First-principles data

HfRu2Ti (P4/mmm) / r²SCAN / phonon-induced electrical resistivity parallel to the basal plane at 300 K 6.031 μΩ·cm / phonon resistivity ρ_ph parallel to c at T = 300 K 5.887 μΩ·cm / λ_ep 0.130 / electron mean free path at 300 K 38.09 nm
Ti2HfNi (P4/mmm) / r²SCAN / phonon-induced electrical resistivity parallel to the basal plane at 300 K 55.40 μΩ·cm / phonon resistivity ρ_ph parallel to c at T = 300 K 73.96 μΩ·cm / λ_ep 0.689 / electron mean free path at 300 K 2.275 nm
Ti2S (P63/mmc), on the lattice of Zr2S / GGA-PBEsol / phonon-induced electrical resistivity parallel to the basal plane at 300 K 113.5 μΩ·cm / phonon resistivity ρ_ph parallel to c at T = 300 K 75.55 μΩ·cm / λ_ep 0.362 / electron mean free path at 300 K 2.543 nm [observed: unstrained Ti2S (Pnnm): resistivity 300 μΩ cm (293 K)]
Hf2Zr3NbN6 (P-6m2) / r²SCAN / phonon-induced electrical resistivity parallel to the basal plane at 300 K 79.44 μΩ·cm / phonon resistivity ρ_ph parallel to c at T = 300 K 26.30 μΩ·cm / λ_ep 0.642 / electron mean free path at 300 K 4.300 nm